* CoAuIn2Al2 (space group R-3m), (11-20) surface, 8.4 Å film: DFT-PBEsol (remark: doubtful: it includes the strain energy of another functional's geometry) surface energy σ 1.2 J/m^2
* AuPt (110) surface (space group P4/mmm, No. 123), 9.9 Å thick film: EAM (force field) surface energy σ 0.8 J/m^2
* omega-zirconium (0001) surface (space group P6/mmm, No. 191), 5.2 Å thick film: EAM (force field) surface energy σ 1.7 J/m^2; vs observed: Zr (α (hcp), P63/mmc): mean surface energy 1.9 J/m²
* ZrTiSn2 (space group Pmn21), (100) surface, 8.5 Å film: DFT-PBEsol surface energy σ 1.3 J/m^2
* CN2Ta3 (010) surface (space group Ama2, No. 40), 9.1 Å thick film: DFT-PBEsol (remark: doubtful: it includes the strain energy of another functional's geometry) surface energy σ 3.9 J/m^2
* cuprostibite (dicopper antimonide), (001) surface, 18.4 Å thick film: PBE+D3(BJ) (remark: doubtful: it includes the strain energy of another functional's geometry) surface energy σ 1.1 J/m^2
* Ta2NbC3 (space group C2/m), (100) surface, 20.0 Å film: PET-OMat-S (machine-learned potential) surface energy σ 1.2 J/m^2
* TaNb2C3 (space group Immm), (001) surface, 19.0 Å film: DFT-PBEsol (remark: doubtful: it includes the strain energy of another functional's geometry) surface energy σ 3.4 J/m^2
* CN3NbTi3 (010) surface (space group Cm, No. 8), 7.5 Å thick film: MACE-MPA-0 (machine-learned potential) surface energy σ 2.6 J/m^2
* CaClF (11-20) surface (space group P63/mmc, No. 194), 5.9 Å thick film: DFT-r2SCAN surface energy σ 0.7 J/m^2
* brookite (titania), (010) surface, 9.3 Å thick film: DFT (LDA) surface energy σ 1.3 J/m^2; vs observed: TiO2 (brookite, Pbca): mean surface energy 1 J/m² (calorimetry)
* Ti2NiSn (space group Ama2), (100) surface, 9.1 Å film: DFT-PBEsol (remark: doubtful: it includes the strain energy of another functional's geometry) surface energy σ 1.5 J/m^2
* Pt3NiSi4 (space group P21/m), (010) surface, 8.8 Å film: DFT-r2SCAN surface energy σ 1.7 J/m^2
* CoCuNi (11-20) surface (space group P3m1, No. 156), 3.8 Å thick film: EAM (force field) surface energy σ 2.0 J/m^2
* PdSi2SrZn (100) surface (space group I-4m2, No. 119), 6.4 Å thick film: DFT-PBE surface energy σ 1.0 J/m^2
* CoPt2Ni (space group Pmmm), (110) surface, 6.4 Å film: BLYP (remark: doubtful: it includes the strain energy of another functional's geometry) surface energy σ 1.3 J/m^2
* TaN (space group P-62m), (10-10) surface, 16.3 Å film: revPBE (remark: doubtful: it includes the strain energy of another functional's geometry) surface energy σ 2.6 J/m^2
* AgBrGaN (11-20) surface (space group R3m, No. 160), 5.0 Å thick film: DFT-r2SCAN surface energy σ 0.6 J/m^2
* Ta2V (110) surface (space group I4/mmm, No. 139), 11.2 Å thick film: DFT-PBE (remark: doubtful: it includes the strain energy of another functional's geometry) surface energy σ 2.4 J/m^2
* hexagonal WSi2 (space group P6222), (0001) surface, 11.0 Å film: DFT-r2SCAN surface energy σ 2.0 J/m^2
* ferrous oxide (FeO) (space group P42/mmc, No. 131), (101) surface, 7.4 Å thick film: SevenNet-l3i5 (machine-learned potential) (remark: not the ground state) surface energy σ 0.8 J/m^2
* Si4TaTi (110) surface (space group F222, No. 22), 8.3 Å thick film: DFT-r2SCAN surface energy σ 2.6 J/m^2
* C4Si3Ti (11-20) surface (space group P3m1, No. 156), 6.3 Å thick film: DFT (LDA) (remark: doubtful: it includes the strain energy of another functional's geometry) surface energy σ 2.5 J/m^2
* Si3C2Ge (space group Imm2), (100) surface, 4.7 Å film: PET-OMAD-S (machine-learned potential) surface energy σ 1.8 J/m^2